DFT results

When sodium hexachlorostannate(IV) (Na2SnCl6) in No. 149 is calculated with DFT (r2SCAN), the theoretical band gap is 3.2 eV.
When the (211) surface of CsCl-type RuSi in Pm-3m is calculated with DFT (r2SCAN), the surface energy is 2.0 J/m2.
We ran r2SCAN+rVV10 on KCl3 in Pbca and found that its depth of the self-trapped hole's level is 1.96 eV, its hole self-trapping energy is 0.68 eV and its hole hopping barrier is 0.05 eV.
When the (0001) surface plane of TiZr2HgS6 in No. 164 is calculated with DFT (r2SCAN), the surface energy is 0.0 J/m2.